Calculated properties

* Ge2Si3 (C2/m, monoclinic), -1% biaxial strain in the (001) plane: GFN1-xTB (tight binding) (remark: doubtful: the gap is so narrow that the bands may be inverted) hole conductivity effective mass (directional harmonic mean) 0.204 m_e
* SrCa3Zn2N4 (Amm2, orthorhombic), +1.5% biaxial strain in the (001) plane, other dimensions held: PBEsol hole conductivity effective mass (directional harmonic mean) 0.768 m_e, E_strained − E_unstrained 3.720 meV per atom, ⟨σ∥⟩ (tension positive) 2.461 GPa